Computed values

Calculations on cubic RhNiCuSn (space group F-43m) (cell parameters taken from RhNiCuGa) with AM05 (remark: doubtful) yield a magnetic moment of 0.00 μ_B/atom.
With DFT-LDA, we obtain for rhombohedral RbCrS2 (space group R3m) a magnetic moment of 0.75 μ_B/atom.
With HSE12s, we obtain for V2Zn5In (space group C222) a magnetic moment of 0.76 μ_B/atom.
Calculations on orthorhombic Ta2Al5Co (space group Cmmm) with LAK (remark: not the ground state) yield a magnetic moment of 0.39 μ_B/atom.
With GGA-PBEsol, we obtain for tetragonal GdSnO (space group P4/nmm) a magnetic moment of 2.33 μ_B/atom.
Calculations on half-Heusler MnCoTe with HSE yield a magnetic moment of 1.33 μ_B/atom.
Calculations on Sr2RuAlO6 (space group Fm-3m) with r2SCAN+SOC (remark: not the ground state) yield a magnetic moment of 0.30 μ_B/atom.
With BEEF-vdW, we obtain for Sc3CoIn2 (space group P4/mmm) (+1.2% biaxial strain in the (110) plane) a magnetic moment of 0.07 μ_B/atom.
With PBEsol+SOC, we obtain for hexagonal RhPd (space group P-6m2) (cell parameters taken from PtPd) a magnetic moment of 0.32 μ_B/atom.
Calculations on Ti3Cr2Si2C7 (space group R3m) (on the lattice of Ti3Mo2Si2C7) with HSE yield a magnetic moment of 0.29 μ_B/atom.
With GGA-PBEsol, we obtain for Fe2Pd4CuPt (space group Cmmm) a magnetic moment of 0.95 μ_B/atom.
With r2SCAN-L, we obtain for tetragonal TiNbO4 (space group I-4m2) a magnetic moment of 0.11 μ_B/atom.
With r²SCAN, we obtain for tetragonal CoGa2Se4 (space group I-42m) (-1.5% equibiaxial strain in (001)) a magnetic moment of 0.00 μ_B/atom.
With HSE12, we obtain for Cu2InCoSe4 (space group I-42m) a magnetic moment of 0.25 μ_B/atom.
With r²SCAN, we obtain for PdFeOTe (space group P4/nmm) (remark: doubtful: it relaxed to a cell whose proportions differ from the given one's by over 8%) a magnetic moment of 1.07 μ_B/atom.
Calculations on orthorhombic MnCo3B2 (space group Fmm2) with rev-vdW-DF2 yield a magnetic moment of 0.89 μ_B/atom.
Calculations on tetragonal Ti2FeIr2PdAl2 (space group P-4m2) (+2% equibiaxial strain in (001)) with WC yield a magnetic moment of 0.07 μ_B/atom.
Calculations on tetragonal Cu2MnSiSe4 (space group I-42m) with rMGGAC yield a magnetic moment of 0.62 μ_B/atom.
With r²SCAN, we obtain for cubic FeTaF6 (space group Fm-3m) a magnetic moment of 0.38 μ_B/atom.
With GGA-PBEsol, we obtain for Hf2TiMnAl3 (space group P6mm) (+2% uniaxial strain along [11-20], other dimensions held) a magnetic moment of 0.17 μ_B/atom.
Calculations on rhombohedral InFeB2O6 (space group R-3) ([11-20] axis strained uniaxially by +1%) with GGA-PBEsol (remark: not the ground state) yield a magnetic moment of 0.50 μ_B/atom.
With HSE, we obtain for rhombohedral V3GaO6 (space group R3) a magnetic moment of 0.60 μ_B/atom.
With r2SCAN+rVV10, we obtain for monoclinic Fe2Pt3Co (space group C2/m) a magnetic moment of 1.65 μ_B/atom.
Calculations on tetragonal Ba2SrRuO6 (space group I4/m) (-1.5% (001) biaxial strain, out-of-plane dimension fixed) with GGA-PBEsol (remark: not the ground state) yield a magnetic moment of 0.20 μ_B/atom.
Calculations on trigonal InMnVCl6 (space group P312) with GGA-PBEsol yield a magnetic moment of 0.78 μ_B/atom.
With TPSS, we obtain for Heusler MnNi2Al a magnetic moment of 1.04 μ_B/atom.
Calculations on brannerite-type manganese metavanadate with GGA-PBEsol yield a magnetic moment of 0.56 μ_B/atom.
With vdW-DF-cx, we obtain for cubic CrCu3 (space group Fm-3m) (remark: not the ground state) a magnetic moment of 0.87 μ_B/atom.
With vdW-DF, we obtain for Ni4SnSiO8 (space group F-43m) (at 2 GPa) a magnetic moment of 0.57 μ_B/atom.
With GGA-PBEsol, we obtain for VWS2Te2 (space group P-6m2) a magnetic moment of 0.10 μ_B/atom.
With OFR2, we obtain for orthorhombic FeCoGe4 (space group Cmmm) a magnetic moment of 0.17 μ_B/atom.
With mTASK, we obtain for monoclinic FeCo3Pd2 (space group P2/m) (cell parameters taken from FeCo3Ni2) a magnetic moment of 1.54 μ_B/atom.